Calculated properties

Cr4AlGeC2(10-11) in P-6m2 by DFT-r2SCAN → specific surface energy 1.8 J/m2
SrCaSi(101) in Pnma by DFT-r2SCAN → specific surface energy 0.8 J/m2